- RbF(100) [Fm-3m]/PdP$_2$O$_6$(210) [Pmna] interface: r2SCAN+rVV10 with HSE06 band edges hole barrier from RbF into PdP$_2$O$_6$ -1.62 eV, electron barrier from PdP$_2$O$_6$ into RbF 2.17 eV
- CdCl$_2$(0001) [R-3m]/CaTe(100) [Fm-3m] interface: r2SCAN+rVV10 with HSE06 band edges hole barrier from CdCl$_2$ into CaTe -4.42 eV, electron barrier from CaTe into CdCl$_2$ -1.58 eV
- BaSe(100) [Fm-3m]/BeF$_2$(10-11) [P3$_1$21] interface: r2SCAN+rVV10 with HSE06 band edges hole barrier from BaSe into BeF$_2$ 6.88 eV, electron barrier from BeF$_2$ into BaSe -1.52 eV
- Xe(100) [Fm-3m]/CaAgP(10-10) [P-62m] interface: r2SCAN+rVV10 with HSE06 band edges hole barrier from Xe into CaAgP -5.89 eV, electron barrier from CaAgP into Xe 0.933 eV
- Cu$_2$O(110) [Pn-3m]/MgO(100) [Fm-3m] interface: r2SCAN+rVV10 with HSE06 band edges hole barrier from Cu$_2$O into MgO 1.78 eV, electron barrier from MgO into Cu$_2$O -2.96 eV
- P63mc CdS(11-20) on R-3m SrNiF6(10-10): r2SCAN+rVV10 with HSE06 band edges hole barrier from CdS into SrNiF$_6$ 3.08 eV, electron barrier from SrNiF$_6$ into CdS 1.44 eV
- Fm-3m NaBr(100) on I-4 ZnGa2Te4(100): r2SCAN+rVV10 with HSE06 band edges hole barrier from NaBr into ZnGa$_2$Te$_4$ -1.18 eV, electron barrier from ZnGa$_2$Te$_4$ into NaBr 2.62 eV
- ZnS(110) [F-43m]/CoF$_2$(100) [P4$_2$/mnm] interface: r2SCAN+rVV10 with HSE06 band edges hole barrier from ZnS into CoF$_2$ 1.03 eV, electron barrier from CoF$_2$ into ZnS -0.537 eV
- RbLuS$_2$(0001) [R-3m]/SrTiO$_3$(100) [Pm-3m] interface: r2SCAN+rVV10 with HSE06 band edges hole barrier from RbLuS$_2$ into SrTiO$_3$ 2.85 eV, electron barrier from SrTiO$_3$ into RbLuS$_2$ 2.75 eV
- P3121 BeF2(10-10) on P2/c NiWO4(010): r2SCAN+rVV10 with HSE06 band edges hole barrier from BeF$_2$ into NiWO$_4$ -2.78 eV, electron barrier from NiWO$_4$ into BeF$_2$ 4.40 eV
- SnO$_2$(100) [P4$_2$/mnm]/Pb$_2$ZrTiO$_6$(100) [I4mm] [perovskite (110)] interface: r2SCAN+rVV10 with HSE06 band edges hole barrier from SnO$_2$ into Pb$_2$ZrTiO$_6$ -0.887 eV
- Fm-3m CaF2(111) on Pnma SrZnO2(100), fit 2: r2SCAN+rVV10 with HSE06 band edges hole barrier from CaF$_2$ into SrZnO$_2$ -4.68 eV, electron barrier from SrZnO$_2$ into CaF$_2$ 0.957 eV
- MgTe(10-10) [P6$_3$mc]/Na$_2$Te(111) [Fm-3m] interface: r2SCAN+rVV10 with HSE06 band edges hole barrier from MgTe into Na$_2$Te 0.00110 eV, electron barrier from Na$_2$Te into MgTe 0.394 eV
- LaAlO$_3$(10-14) [R-3c]/CuInS$_2$(110) [I-42d] interface: r2SCAN+rVV10 with HSE06 band edges hole barrier from LaAlO$_3$ into CuInS$_2$ -2.51 eV, electron barrier from CuInS$_2$ into LaAlO$_3$ 1.54 eV
- LaOF(101) [P4/nmm]/Nd$_2$O$_2$Se(0001) [P-3m1] interface: r2SCAN+rVV10 with HSE06 band edges (remark: 4f levels left out) hole barrier from LaOF into Nd$_2$O$_2$Se -1.83 eV, electron barrier from Nd$_2$O$_2$Se into LaOF 1.58 eV
- CaTiO$_3$(010) [Pnma]/Ca$_2$GeO$_4$(010) [Pnma] interface: r2SCAN+rVV10 with HSE06 band edges hole barrier from CaTiO$_3$ into Ca$_2$GeO$_4$ 0.101 eV, electron barrier from Ca$_2$GeO$_4$ into CaTiO$_3$ -1.43 eV
- SrS(100) [Fm-3m]/GeO$_2$(100) [P4$_2$/mnm] interface: r2SCAN+rVV10 with HSE06 band edges hole barrier from SrS into GeO$_2$ 1.34 eV, electron barrier from GeO$_2$ into SrS 1.01 eV
- LiCl(100) [Fm-3m]/SiS$_2$(010) [Ibam] interface: r2SCAN+rVV10 with HSE06 band edges hole barrier from LiCl into SiS$_2$ -0.855 eV, electron barrier from SiS$_2$ into LiCl 3.16 eV
- Ba$_2$ZnO$_3$(001) [C2/c]/BaCu$_2$O$_2$(101) [I4$_1$/amd] interface: r2SCAN+rVV10 with HSE06 band edges hole barrier from Ba$_2$ZnO$_3$ into BaCu$_2$O$_2$ -0.988 eV, electron barrier from BaCu$_2$O$_2$ into Ba$_2$ZnO$_3$ 0.897 eV
- Fm-3m Mg2Ge(110) on R-3m RbLaO2(10-14): r2SCAN+rVV10 with HSE06 band edges hole barrier from Mg$_2$Ge into RbLaO$_2$ 3.07 eV, electron barrier from RbLaO$_2$ into Mg$_2$Ge -1.25 eV
- Pm-3m RbCaF3(110) on I-42d AgAlTe2(110): r2SCAN+rVV10 with HSE06 band edges hole barrier from RbCaF$_3$ into AgAlTe$_2$ -5.14 eV, electron barrier from AgAlTe$_2$ into RbCaF$_3$ 1.61 eV
- ZrO$_2$(100) [P4$_2$/nmc]/GaGeTe(0001) [R-3m] interface, lattice match 2: r2SCAN+rVV10 with HSE06 band edges hole barrier from ZrO$_2$ into GaGeTe -2.15 eV, electron barrier from GaGeTe into ZrO$_2$ 2.74 eV
- Fm-3m LiF(100) on Fd-3m C(100): r2SCAN+rVV10 with HSE06 band edges hole barrier from LiF into C -2.24 eV
- KF(100) [Fm-3m]/ZnCl$_2$(100) [Pna2$_1$] interface: r2SCAN+rVV10 with HSE06 band edges hole barrier from KF into ZnCl$_2$ -1.18 eV, electron barrier from ZnCl$_2$ into KF 1.65 eV
- SrNiF$_6$(11-20) [R-3m]/InGaSb$_2$(001) [P-4m2] [zincblende (100)] interface: r2SCAN+rVV10 with HSE06 band edges hole barrier from SrNiF$_6$ into InGaSb$_2$ -3.58 eV, electron barrier from InGaSb$_2$ into SrNiF$_6$ 0.144 eV
- Al$_5$C$_3$N(0001) [P6$_3$/mmc]/Pr$_2$O$_3$(0001) [P-3m1] interface: r2SCAN+rVV10 with HSE06 band edges (remark: 4f levels left out) hole barrier from Al$_5$C$_3$N into Pr$_2$O$_3$ 1.83 eV, electron barrier from Pr$_2$O$_3$ into Al$_5$C$_3$N -1.06 eV
- InN(11-20) [P6$_3$mc]/InGaN$_2$(100) [Pmc2$_1$] [wurtzite (11-20)] interface: r2SCAN+rVV10 with HSE06 band edges hole barrier from InN into InGaN$_2$ 0.0675 eV, electron barrier from InGaN$_2$ into InN -0.842 eV
- AlN(10-10) [P6$_3$mc]/CdP$_2$(100) [Pna2$_1$] interface, lattice match 2: r2SCAN+rVV10 with HSE06 band edges hole barrier from AlN into CdP$_2$ -2.04 eV, electron barrier from CdP$_2$ into AlN 1.48 eV
- MgI$_2$(0001) [P-3m1]/MgCl$_2$(0001) [P-3m1] interface: r2SCAN+rVV10 with HSE06 band edges hole barrier from MgI$_2$ into MgCl$_2$ 2.26 eV, electron barrier from MgCl$_2$ into MgI$_2$ -0.603 eV
- InP(110) [F-43m]/PbS(110) [Fm-3m] interface, lattice match 3: r2SCAN+rVV10 with HSE06 band edges hole barrier from InP into PbS -0.245 eV, electron barrier from PbS into InP 0.693 eV
- SiO$_2$(001) [I-42d]/AlGaN$_2$(010) [Pmc2$_1$] [wurtzite (10-10)] interface: r2SCAN+rVV10 with HSE06 band edges hole barrier from SiO$_2$ into AlGaN$_2$ -1.69 eV, electron barrier from AlGaN$_2$ into SiO$_2$ 1.74 eV
- ZnSe(110) [F-43m]/PbTe(110) [Fm-3m] interface: r2SCAN+rVV10 with HSE06 band edges hole barrier from ZnSe into PbTe -0.907 eV, electron barrier from PbTe into ZnSe 1.05 eV